First-principles data

Within r²SCAN, Zn2SnO4 (P4122) with 3.12% H substitution for O (1.5×10²¹ cm⁻³) (periodic array of neutral dopants, site beside 3 Zn and 1 Sn, at the undoped r2SCAN lattice, site symmetry 1) (remark: not checked against measurements) is found to have a lattice strain along c if the cell were freed of 0.562 %, a lattice strain perpendicular to c if the cell were freed of 0.102 %, a linear lattice strain per dopant density of 1.65 Å³ and a calculated change in the band gap from the dopants' lattice strain alone of -0.041 eV.

Within PBEsol (partly with r2SCAN force constants) + T-matrix and Boltzmann transport, substitutional Ge on the Zn site in cubic ZnTe (neutral, 1e20 defects/cm³) (remark: the same calculation in r2SCAN missed its lab check; from a small supercell, whose images affect the defect strongly) is found to have a mean phonon-defect scattering rate (0.5 THz) of 2.0 ns⁻¹, a mean phonon-defect scattering rate (1 THz) of 150 ns⁻¹, a mean phonon-defect scattering rate (1.5 THz) of 52 ns⁻¹ and a mean phonon-defect scattering rate (2 THz) of 38 ns⁻¹.

Within HSE, F on O's site next to a vacancy of O in hexagonal La2O3 (P-3m1) (charge -3, spin 1, on the O site with 6 La at a mean 2.73 Å and the O site with 4 La at a mean 2.39 Å, about C1 symmetry, nucleus: O with 4 La at 2.30 to 2.46 Å, 2.43 Å from the atom with the most spin) (remark: the ground state is unsure) is found to have a principal ¹⁷O hyperfine value (smallest in size) of 1.34 MHz, a principal ¹⁷O hyperfine value (middle in size) of -1.69 MHz, a principal ¹⁷O hyperfine value (largest in size) of -4.43 MHz and a core-polarization part of the isotropic ¹⁷O hyperfine coupling of 2.05 MHz.

An O vacancy with added 2 F (charge +2; 0.3 Å into the orthorhombic Hf0.5Zr0.5O2 from the interface; nearest its centre are F at 1.3 Å, Hf at 1.3 Å and O at 1.7 Å) in a stack of orthorhombic Hf0.5Zr0.5O2(100) on amorphous SiO2 was studied in PBEsol on HSE06 geometries (remark: atoms' shifts narrowly missed their lab check; one small model of the interface; the alloy is an ordered stand-in; the defect has rebonded away from its first site), where its initial-state Hf 4f binding-energy shift caused by the defect (one atom 1.3 Å from the defect's centre) equals 1.34 eV, its initial-state O 1s binding-energy shift caused by the defect (one atom 1.7 Å from the defect's centre) equals 0.59 eV, its initial-state O 1s binding-energy shift caused by the defect (one atom 2.2 Å from the defect's centre) equals 3.06 eV, its initial-state O 1s binding-energy shift caused by the defect (one atom 2.5 Å from the defect's centre) equals 2.97 eV, its initial-state Si 2p binding-energy shift caused by the defect (one atom 2.6 Å from the defect's centre) equals 1.33 eV and its initial-state O 1s binding-energy shift caused by the defect (one atom 2.7 Å from the defect's centre) equals 0.64 eV.

Within HSE, a silicon vacancy close to the Si(111)/SiO2 interface (4.0 Å into the Si from interface 1, at a site bonded to 4 Si, Fermi level at the VBM of Si, against Si) (remark: one site in one model; a nearby site is lower; a lower state of another sort isn't counted; not checked against measurements) is found to have a formation energy (charge +2) of 4.55 eV, a formation energy (charge +1) of 4.22 eV, a formation energy (charge -1) of 4.89 eV and a formation energy (charge -2) of 6.04 eV.

gaseous FeF(CO) (name: carbonylfluoroiron) was studied in binary-encounter-Bethe (BEB) theory on G0W0 levels//ωB97X-D3(BJ) (remark: not checked against measurements), where its total electron-impact ionization cross section at 70 eV equals 7.89 Å², its total electron-impact ionization cross section at 100 eV equals 8.28 Å², its total electron-impact ionization cross section at 200 eV equals 7.53 Å², its total electron-impact ionization cross section at 500 eV equals 5.03 Å² and its total electron-impact ionization cross section at 1000 eV equals 3.22 Å².

a single Sn adatom on W(110)-(2×1)-O with 0.5 ML of O in threefold hollow sites (unreacted with the surface) was studied in RPBE (remark: the same calculation in r2SCAN+rVV10 missed its lab check), where its binding energy against the free atom (positive if bound) equals 2.83 eV.

Within LAK on r2SCAN geometries, an O atom (bonded to 4 In; 2.82 Å from the defect) at an O vacancy with one H 3.1 Å away (charge -1; as H on metal; the missing O was bonded to 3 In; the metals nearest to the vacant site are In at 1.5 Å, In at 2.1 Å, In at 2.4 Å, Zn at 2.4 Å and In at 3.6 Å) in non-crystalline In-Zn oxide of metal composition In:Zn = 2:1 (remark: such values missed their lab check; a learned potential made the glass; it may ionize in a larger cell; metals trap two of the electrons, and in HSE06 such forms are almost never as stable as charge +1; includes a lasting rearrangement of the glass) is found to have a quadrupole coupling C_Q of ¹⁷O of 1.82 MHz.

A Ga atom (bonded to 4 O; 2.96 Å from the defect) at an O vacancy holding one H (charge -1; as H on metal; the missing O was bonded to 2 Ga and 1 Zn; nearest metals Ga at 1.4 Å, Zn at 1.8 Å, Ga at 2.2 Å, Ga at 3.1 Å and Ga at 3.2 Å) in non-crystalline Ga-Zn oxide of metal composition Ga:Zn = 2:1 was studied in r²SCAN (remark: such values missed their lab check; a learned potential made the glass; metals trap two of the electrons), where its quadrupole coupling C_Q of ⁷¹Ga equals 23.3 MHz and its field-gradient asymmetry η equals 0.83.

Within HSE06 ΔSCF on r2SCAN+rVV10 geometries, an F atom (bonded to C; one of 5 alike) of intact adsorbed hexafluoroacetylacetone (enol) on pristine (-111) facet of m-ZrO2 (coverage 0.75 per nm²) (remark: not checked against measurements; at best metastable, as a reacted form is lower) is found to have a core-level F 1s binding-energy shift (relative to F bonded to C in gaseous Hhfac, a mean over 5 such atoms) of -1.39 eV.

Within RPBE on rescaled rev-vdW-DF2 geometries, Ir in place of one Mo atom in the top plane of the Mo(100) surface (remark: the same calculation in rev-vdW-DF2 missed its lab check on pure metals) is found to have a substitution energy (Ir taken from solid Ir, Mo returned to solid Mo) of -1.07 eV and a segregation energy (from the like site 4.6 Å deep, negative if this site is favored) of -1.15 eV.

An ordered monolayer of the carboxylic acid C7H6O2 (R-COOH → RCOO* + H*, R = phenyl, H* on a surface anion) on pristine α-Al2O3(1-102) was studied in BEEF-vdW on rev-vdW-DF2 geometries (remark: this kind of calculation missed its lab check), where its packing density with the lowest energy per molecule (out of 2.74 and 4.11) equals 4.11 molecules/nm².